Computed values

tetragonal AgMgO₂ (I4/mcm, no. 140) by r2SCAN => maximum altermagnetic splitting ΔE_max 0.03 eV, average altermagnetic spin splitting 0.007 eV, stabilization energy of the best altermagnetic state over the best non-altermagnetic state 7.0 meV per magnetic atom
tetragonal CoFe₂O₂F₄ (P4₂/mnm, no. 136) by r2SCAN+U => maximum altermagnetic splitting ΔE_max 0.38 eV, average altermagnetic spin splitting 0.102 eV
tetragonal NaV₂F₅ (I4mm, no. 107) by r2SCAN+U => maximum altermagnetic splitting ΔE_max 0.62 eV, average altermagnetic spin splitting 0.153 eV, stabilization energy of the best altermagnetic state over the best non-altermagnetic state 0.0 meV per magnetic atom
perovskite manganese metagermanate by r2SCAN => maximum altermagnetic splitting ΔE_max 0.11 eV, average altermagnetic spin splitting 0.013 eV, stabilization energy of the best altermagnetic state over the best non-altermagnetic state 7.6 meV per magnetic atom